Simulation summary

clean Si(001)-2×1, band of the bend of SiH bonded to Ge and two Si (2 modes per cell) at the reacting site after the step SiH3Cl(g) → SiH2Cl* + H* (at the two atoms of one dimer (bare Si and bare Ge)), 2.4 nm² cell | PBEsol (remark: not checked against measurements; the product may have lower forms) | infrared intensity (per cell, field normal to the surface): 0.2 km/mol